When NaCePd2In4 (Amm2) is calculated with DFT-r2SCAN, the site moments (Ce) is 1.02 μB.